Calculated properties

[MACE-MPA-0+D3(BJ) (machine-learned potential)] Bi4PO4Cl (C2/m, no. 12) (remark: without LO-TO splitting): maximum zone-center phonon frequency (no LO-TO splitting) = 507 cm^-1
[MACE-MPA-0 (machine-learned potential)] Ni3In2Sb2 (Cm) (remark: without LO-TO splitting): maximum zone-center phonon frequency (no LO-TO splitting) = 216 cm^-1